With LAK on r2SCAN geometries, we obtain for a Zn atom (bonded to 4 O; 3.70 Å from the defect) at interstitial H (charge -1; as a hydroxyl; nearest metals Zn at 2.4 Å, Zn at 2.4 Å, In at 2.6 Å, In at 2.7 Å and Ga at 3.1 Å) in amorphous In-Ga-Zn-O (In:Ga:Zn = 5:1:6) (remark: such values missed their lab check; a learned potential made the glass; it may ionize in a larger cell; metals trap two of the electrons, and in HSE06 such forms are almost never as stable as charge +1) a zinc-67 quadrupolar coupling C_Q of 18.5 MHz. With HSE06 on r2SCAN geometries, we obtain for a Zn atom (bonded to 4 O; 3.14 Å from the defect) at an O vacancy holding one H (charge +1; as H on metal; the missing O was bonded to 1 Ga and 3 Zn; nearest metals Zn at 1.8 Å, Zn at 1.9 Å, Zn at 2.8 Å, Ga at 3.0 Å and Zn at 3.2 Å) in gallium zinc oxide (amorphous, 1 Ga per 2 Zn) (remark: such values missed their lab check; a learned potential made the glass; includes a lasting rearrangement of the glass) a zinc-67 quadrupolar coupling C_Q of -38.4 MHz. Calculations on a Zn atom (bonded to 3 O; to 4 O without the defect; 2.35 Å from the defect) at an O vacancy with one H 2.3 Å away (charge -1; as H on metal; the missing O was bonded to 1 In and 4 Zn; the metals nearest to the vacant site are Zn at 1.5 Å, Zn at 1.7 Å, Zn at 2.0 Å, Zn at 2.4 Å and In at 2.4 Å) in indium zinc oxide (amorphous, 1 In per 5 Zn) with r2SCAN (remark: such values missed their lab check; a learned potential made the glass; it may ionize in a larger cell; metals trap two of the electrons, and in HSE06 such forms are almost never as stable as charge +1) yield a zinc-67 quadrupolar coupling C_Q of 32.3 MHz and a η (EFG) of 0.63. Calculations on a Zn atom (bonded to 4 O; to 5 O without the defect; 2.18 Å from the defect) at an O vacancy with one H 3.1 Å away (charge -1; as H on metal; the missing O was bonded to 1 In, 1 Ga and 2 Zn; the metals nearest to the vacant site are In at 1.7 Å, In at 2.1 Å, Zn at 2.2 Å, Ga at 2.7 Å and Zn at 3.2 Å) in amorphous In-Ga-Zn oxide (In:Ga:Zn = 1:1:2) with r2SCAN (remark: such values missed their lab check; a learned potential made the glass; metals trap two of the electrons, and in HSE06 such forms are almost never as stable as charge +1; includes a lasting rearrangement of the glass) yield a zinc-67 quadrupolar coupling C_Q of 42.6 MHz and a η (EFG) of 0.15. Calculations on a Zn atom (bonded to 4 O; 2.35 Å from the defect) at interstitial H (charge -1; as a hydroxyl; nearest metals Zn at 2.3 Å, Zn at 2.5 Å, Zn at 2.8 Å, Zn at 3.0 Å and Zn at 3.4 Å) in amorphous Ga-Zn oxide (Ga:Zn = 1:5) with HSE06 on r2SCAN geometries (remark: such values missed their lab check; a learned potential made the glass; metals trap two of the electrons, and in HSE06 such forms are almost never as stable as charge +1; includes a lasting rearrangement of the glass) yield a zinc-67 quadrupolar coupling C_Q of 32.4 MHz. With HSE06 on r2SCAN geometries, we obtain for a Zn atom (bonded to 5 O; to 4 O without the defect; 2.34 Å from the defect) at interstitial H (charge -1; as a hydroxyl; nearest metals Zn at 2.3 Å, Zn at 2.4 Å, In at 2.6 Å, Ga at 2.6 Å and Ga at 2.7 Å) in amorphous In-Ga-Zn-O (In:Ga:Zn = 2:3:1) (remark: such values missed their lab check; a learned potential made the glass; metals trap two of the electrons, and in HSE06 such forms are almost never as stable as charge +1; includes a lasting rearrangement of the glass) a zinc-67 quadrupolar coupling C_Q of -9.1 MHz. With LAK on r2SCAN geometries, we obtain for a Zn atom (with a share of the trapped electrons; neighbours O at 1.96, 2.00 and 2.17 Å; nearest metal Zn at 2.57 Å; 1.63 Å from the defect) at an O vacancy (charge 0; the missing O was bonded to 4 Zn; nearest metals Zn at 1.6 Å, Zn at 1.8 Å, Zn at 1.9 Å, Zn at 2.6 Å and Ga at 3.5 Å) in amorphous In-Ga-Zn-O (In:Ga:Zn = 1:3:6) (remark: such values missed their lab check; a learned potential made the glass) a zinc-67 quadrupolar coupling C_Q of 20.5 MHz and a η (EFG) of 0.84. With LAK on r2SCAN geometries, we obtain for a Zn atom (bonded to 4 O and 1 H; to 5 O without the defect; 2.17 Å from the defect) at an O vacancy holding one H (charge -1; as H on metal; the missing O was bonded to 1 In and 2 Zn; nearest metals Zn at 1.2 Å, In at 1.8 Å, Zn at 2.0 Å, Zn at 3.2 Å and Zn at 3.3 Å) in amorphous In-Ga-Zn-O (In:Ga:Zn = 2:1:3) (remark: such values missed their lab check; a learned potential made the glass; it may ionize in a larger cell; metals trap two of the electrons, and in HSE06 such forms are almost never as stable as charge +1) a zinc-67 quadrupolar coupling C_Q of 11.2 MHz. With HSE06 on r2SCAN geometries, we obtain for a Zn atom (bonded to 4 O; 3.78 Å from the defect) at an O vacancy holding one H (charge +1; as H on metal; the missing O was bonded to 1 In and 3 Zn; nearest metals Zn at 1.8 Å, Zn at 1.8 Å, Zn at 2.0 Å, In at 2.4 Å and Ga at 3.6 Å) in amorphous In-Ga-Zn-O (In:Ga:Zn = 1:1:4) (remark: such values missed their lab check; a learned potential made the glass) a zinc-67 quadrupolar coupling C_Q of -23.3 MHz. Calculations on a Zn atom (bonded to 4 O at 1.94 to 2.04 Å) in indium zinc oxide (amorphous, 1 In per 3 Zn) (undefected host, quenched structure no. 5) with HSE06 on r2SCAN geometries (remark: such values missed their lab check; a learned potential made the glass; the sign means little, as η is near 1) yield a zinc-67 quadrupolar coupling C_Q of -13.4 MHz. With LAK on r2SCAN geometries, we obtain for a Zn atom (bonded to 4 O; to 5 O without the defect; 3.98 Å from the defect) at interstitial H (charge -1; as a hydroxyl; nearest metals In at 2.4 Å, In at 2.7 Å, In at 2.7 Å, In at 3.3 Å and In at 3.4 Å) in indium zinc oxide (amorphous, 2 In per 1 Zn) (remark: such values missed their lab check; a learned potential made the glass; it may ionize in a larger cell; metals trap two of the electrons, and in HSE06 such forms are almost never as stable as charge +1; the sign means little, as η is near 1) a zinc-67 quadrupolar coupling C_Q of -30.7 MHz. Calculations on a Zn atom (bonded to 4 O at 1.90 to 2.15 Å) in gallium zinc oxide (amorphous, 1 Ga per 1 Zn) (undefected host, quenched structure no. 3) with HSE06 on r2SCAN geometries (remark: such values missed their lab check; a learned potential made the glass) yield a zinc-67 quadrupolar coupling C_Q of -30.2 MHz.